First-principles data

At the ωB97X-D3(BJ) level, the gas-phase conversion of GeH$_4$ to GeH$_3$SiCl$_3$ via silylation by SiHCl$_3$ with release of H$_2$ shows a length of the first reactant's germanium–hydrogen bond undergoing reaction of 1.53 angstrom, a Mayer bond order (MBO) of the reactive Ge–H bond in the first reactant of 0.96, an atomic charge of Ge in the first reactant from Hirshfeld population analysis of 0.24 e, a r(H-Si) for the reacting bond of reactant 2 of 1.47 angstrom and a MBO of the reacting H–Si bond in reactant 2 of 0.94.